{"compound": "CaGa3Al", "space_group": "I4mm", "system": "(100) surface, 8.6 Å film", "method": "DFT-HSE06", "remark": "doubtful", "electronic DOS in a window of about ±0.2 eV centered on the Fermi energy [states/eV per atom]": 0.344}
{"compound": "Y3PtAl3Ge2", "space_group": "P-62m", "method": "r2SCAN-L", "electronic DOS in a window of about ±0.2 eV centered on the Fermi energy [states/eV per atom]": 0.433}
{"compound": "Zr2ZnAl", "space_group": "Amm2", "system": "(010) surface, 6.7 Å film", "method": "DFT (LDA)", "electronic DOS in a window of about ±0.2 eV centered on the Fermi energy [states/eV per atom]": 1.017}
{"compound": "CuRu", "system": "film with its surfaces parallel to the (11-20) planes, around 8 Å in thickness", "method": "DFT-r2SCAN", "electronic DOS in a window of about ±0.2 eV centered on the Fermi energy [states/eV per atom]": 1.218}
{"compound": "C2Hf4N3Nb (010)", "space_group": "Cm, #8", "system": "4.5-Å-thick slab", "method": "DFT-r2SCAN", "electronic DOS in a window of about ±0.2 eV centered on the Fermi energy [states/eV per atom]": 0.361}
{"compound": "Hf2RuSi2 (100)", "space_group": "P4/mbm, #127", "system": "9.4-Å-thick slab", "method": "DFT-r2SCAN", "electronic DOS in a window of about ±0.2 eV centered on the Fermi energy [states/eV per atom]": 0.587}
{"compound": "CrTa3W4 (110)", "space_group": "P4/mmm, #123", "system": "8.9-Å-thick slab", "method": "DFT-HSE06", "remark": "doubtful", "electronic DOS in a window of about ±0.2 eV centered on the Fermi energy [states/eV per atom]": 0.508}
{"compound": "C5HfTi4 (110)", "space_group": "I4/mmm, #139", "system": "4.4-Å-thick slab", "method": "DFT-HSE06", "remark": "doubtful", "electronic DOS in a window of about ±0.2 eV centered on the Fermi energy [states/eV per atom]": 0.108}